Computed values

Formula; Space group; Theory; Result
orthorhombic LiLaHf₂N₄; Cmcm, orthorhombic; HSE; "computed lowest direct bandgap 1.23 eV; computed E_gap with SO coupling 0.87 eV; computed minimum vertical band gap in the presence of SOC 1.23 eV"
YInSe2; R3m; HSE; "computed lowest direct bandgap 2.31 eV; computed E_gap with SO coupling 0.97 eV"
orthorhombic RbBaPdF₆; Imma, orthorhombic; r²SCAN; computed lowest direct bandgap 1.51 eV
monoclinic K₃Pu(BO₃)₂; C2/m, monoclinic; r²SCAN+U; "computed lowest direct bandgap 1.91 eV; computed E_gap with SO coupling 1.45 eV"
Na2Cr2SiS6; C2/m; HSE; computed lowest direct bandgap 2.98 eV
Cs3InP2; P-1; HSE; "computed lowest direct bandgap 1.39 eV; computed E_gap with SO coupling 1.39 eV"
tetragonal Rb₂InBr₅; I4mm, tetragonal; HSE; "computed lowest direct bandgap 3.64 eV; computed E_gap with SO coupling 3.43 eV"
rhombohedral Mg₂TaVO₆; R3, rhombohedral; HSE; "computed lowest direct bandgap 3.20 eV; computed E_gap with SO coupling 3.12 eV"